{"formula": "InSnBi(21-30) surface", "sg": "P63/mmc, #194", "xc": "r2SCAN+rVV10", "surface energy [J/m²]": 0.51}
{"formula": "LaOsGe3(103) surface", "sg": "I4mm, #107", "xc": "r2SCAN+rVV10", "surface energy [J/m²]": 1.50}
{"formula": "B2 HfPt(100) surface", "sg": "Pm-3m, #221", "xc": "r2SCAN meta-GGA", "surface energy [J/m²]": 1.43}
{"formula": "InGa2AlBi2Sb2(010) surface", "sg": "Pmm2, #25", "xc": "r2SCAN meta-GGA", "surface energy [J/m²]": 0.45}